tetragonal Ga2 La2 Sn1 (space group P4/mbm), aluminum atom occupying a gallium lattice site (AlGa), 1 out of 12; DFT-r2SCAN; density of states within about 0.4 eV of the Fermi level 0.530 states/eV per atom
ScPt4Au (space group F-43m); r2SCAN+rVV10; density of states within about 0.4 eV of the Fermi level 0.536 states/eV per atom
orthorhombic Hg2 Se4 Te1 Zn3 (space group Imm2), (010) surface plane, film 4.2 angstroms in thickness; DFT-HSE06; calculated smallest direct gap 1.758 eV
hexagonal Pt1 Si1 Ti1 (space group P63mc); DFT (LDA); density of states within about 0.4 eV of the Fermi level 0.456 states/eV per atom